First-principles data

Q: What does r²SCAN+U give for CsMnN₃O₆ (R3)?
A: The energy above the convex hull is 201 meV atom⁻¹ and the density is 3.53 g/cc.